hydroxylated monoclinic ZrO2(-111), with 2.3 terminal OH, 2.3 bridging OH and 2.3 H2O per nm², recoil ejection of H2O from the surface, kick along the outward normal to the group H2O as a whole, which has 1 O-Zr bond to the surface and whose O lies 0.23 Å below the highest atom, 1.33 nm² cell at 0 K, one trajectory after a recoil of 1.494 eV; r2SCAN molecular dynamics (remark: may be off, as the trajectory didn't conserve energy well); max. displacement in the slab as the H₂O group gets clear: 0.54 Å
Si(111), with one H on each top Si atom, then modified (added HF: 2.6 per nm²), recoil ejection of Si2HF3 from the surface, kick along the outward normal to the group Si2HF3 as a whole, which has 2 Si-Si bonds to the surface and whose Si lies 2.96 Å below the highest atom, 1.15 nm² cell at 0 K, one trajectory after a recoil of 15.97 eV; r2SCAN molecular dynamics; max. displacement in the slab as the Si₂HF₃ group gets clear: 0.65 Å